Computed values

Formula & Symmetry & System & Functional & Result \\
\hline
Y₆N₅F & C2/m & +2% equibiaxial strain in (001), other strain components zero & r2SCAN & density of states within about 0.4 eV of the Fermi level 0.214 states/eV per atom; energy relative to the unstrained cell 12.33 meV/atom; mean in-plane stress, positive in tension 6.691 GPa \\
SnRh₄Y₂Mg₂Si₃ & P1̄ & P1̄ configuration, 42% heteroatomic pairs & PBEsol & density of states within about 0.4 eV of the Fermi level 0.454 states/eV per atom; energy relative to the Cm order -6.678 meV/atom \\
CsCl-type BiTh & - & - & LDA & density of states within about 0.4 eV of the Fermi level 0.978 states/eV per atom \\
Al₆Co₅Pt & Cmmm & - & BEEF-vdW & density of states within about 0.4 eV of the Fermi level 0.466 states/eV per atom; spin polarisation near the Fermi level 31.88 %; largest spin moment on one atom 0.466 μB \\